Computed values

[r2SCAN] MgSnAs2O8 (#12), T/K = 300: median group velocity of heat-carrying phonons along the direction of highest thermal conductivity = 2.3 km/s, median heat-carrier lifetime in the most thermally conductive direction = 8.9 ps
[r2SCAN+U] Ni5Ca6O15 (#4), T/K = 300: median speed of heat-carrying phonons along the lowest-κ direction = 2.3 km/s, median phonon scattering time for heat-carrying modes in the direction of poorest heat conduction = 6.8 ps
[r2SCAN] Sr2NCl (R-3m), at 300 K: median speed of heat-carrying phonons along the lowest-κ direction = 1.8 km/s, median phonon scattering time for heat-carrying modes in the direction of poorest heat conduction = 9.6 ps
[r2SCAN] HoSeF (#62), T/K = 300: median group velocity of heat-carrying phonons along the direction of highest thermal conductivity = 1.7 km/s, median heat-carrier lifetime in the most thermally conductive direction = 9.9 ps
[r2SCAN+rVV10] Pd3Cs2Te4 (#69), T/K = 300: median speed of heat-carrying phonons along the lowest-κ direction = 0.67 km/s, median phonon scattering time for heat-carrying modes in the direction of poorest heat conduction = 16 ps
[r2SCAN] FeCuSr2O3S (#129), T/K = 300: median group velocity of heat-carrying phonons along the direction of highest thermal conductivity = 1.9 km/s, median heat-carrier lifetime in the most thermally conductive direction = 2.0 ps
[r2SCAN+rVV10] PtSeS (C2/m), at 600 K: median group velocity of heat-carrying phonons along the direction of highest thermal conductivity = 2.2 km/s, median heat-carrier lifetime in the most thermally conductive direction = 27 ps
[r2SCAN+rVV10] InSbS (Cm), at 300 K: median group velocity of heat-carrying phonons along the direction of highest thermal conductivity = 1.5 km/s, median heat-carrier lifetime in the most thermally conductive direction = 28 ps
[r2SCAN] anatase HfO2 (#141), T/K = 600: median group velocity of heat-carrying phonons along the direction of highest thermal conductivity = 2.2 km/s, median heat-carrier lifetime in the most thermally conductive direction = 4.6 ps
[r2SCAN+rVV10] HfTe5 (Cmcm), at 300 K: median speed of heat-carrying phonons along the lowest-κ direction = 1.4 km/s, median phonon scattering time for heat-carrying modes in the direction of poorest heat conduction = 74 ps
[r2SCAN+rVV10] PtNi2S6 (#12), T/K = 600: median speed of heat-carrying phonons along the lowest-κ direction = 1.4 km/s, median phonon scattering time for heat-carrying modes in the direction of poorest heat conduction = 43 ps
[r2SCAN+rVV10] α-MgCl2 (#166), T/K = 600: median group velocity of heat-carrying phonons along the direction of highest thermal conductivity = 2.7 km/s, median heat-carrier lifetime in the most thermally conductive direction = 1.8 ps